Simulation summary

At the derived from perturbation theory for the dielectric response (r2SCAN) level, SrCu2Sn2Te4 (space group Cm, no. 8) shows a mean Born charge of Sn of 5.39 e and a largest principal refractive index of 4.62.